Simulation summary

At the DFT-HSE06 level, neutral V(Y) in InYAl2N4 in P3m1, no. 156 (32-atom supercell, +3% in-plane biaxial strain, (0001)-oriented in the ordered crystal's frame) (remark: doubtful) shows a theoretical widest gap near the Fermi level of 0.770 eV and a net spin moment of the cell of 3 μB. According to HSE06+D3, a neutral O vacancy in LiOH in P4/nmm (24-atom cell) has a theoretical widest gap near the Fermi level of 5.757 eV and a theoretical gap between filled and empty levels of 5.757 eV. According to WC, Zr(Sc) in ScO2 in C2/m, no. 12 (sublattice concentration 1/8) has a theoretical widest gap near the Fermi level of 1.321 eV and a theoretical gap between filled and empty levels of 0.000 eV. According to DFT-r2SCAN, AuCoS2 in P63/mmc, no. 194 has a theoretical widest gap near the Fermi level of 0.546 eV and a theoretical gap between filled and empty levels of 0.546 eV. According to DFT-HSE06, In4P2AsSb in I-4, no. 82 has a theoretical widest gap near the Fermi level of 0.791 eV and a theoretical gap between filled and empty levels of 0.791 eV. According to DFT-HSE06, Pb(Y) in YVO4 in Cmcm, no. 63 (sublattice concentration 1/6) has a theoretical widest gap near the Fermi level of 2.431 eV, a theoretical gap between filled and empty levels of 1.039 eV, a net spin moment of the cell of 1 μB and a largest spin moment on one atom of 0.223 μB. As measured, undoped YVO4 (I41/amd) has a band gap of 3.8 eV. According to DFT-PBEsol, neutral V(Ga) in CsGaSe2 in C2/c, no. 15 (simulation box of 32 atoms) has a theoretical widest gap near the Fermi level of 0.845 eV and a theoretical gap between filled and empty levels of 0.469 eV. According to DFT-r2SCAN, Sb(P) (site 2 of 3) in In6P5As in P-4m2, no. 115 (sublattice concentration 1/10) has a theoretical widest gap near the Fermi level of 0.667 eV and a theoretical gap between filled and empty levels of 0.667 eV.